DFT results

crystal & symmetry & system & theory & remark & surface energy [J/m2] \\
\hline
zirconium diantimonide & I4/mcm & (101)-oriented surface & r2SCAN & - & 0.87 \\
BaCu2Si & P63/mmc & (11-24) surface & r2SCAN & - & 0.87 \\
CuBO$_{2}$ & I$\bar{4}$2d & (301)-oriented surface & r2SCAN & may be polar & 0.59 \\
Ge$_{23}$RuN$_{32}$ & P$\bar{4}$3m & (210)-oriented surface & r2SCAN & may be polar & 2.09 \\
TiWFe$_{4}$Al$_{2}$ intermetallic & P4/mmm & (111)-oriented surface, non-spin-polarized & r2SCAN & - & 3.56 \\
LiHoS$_{2}$ (lithium holmium sulfide) & R$\bar{3}$m & (10$\bar{1}$4)-oriented surface & r2SCAN & - & 0.54 \\
ordered Ta$_{1.5}$Nb$_{0.5}$Si & Cmmm & (010)-oriented surface & PBEsol & - & 3.04 \\
BaLa$_{2}$GeSe$_{2}$ & P$\bar{3}$m1 & (10$\bar{1}$3)-oriented surface & r2SCAN+rVV10 & - & 0.77 \\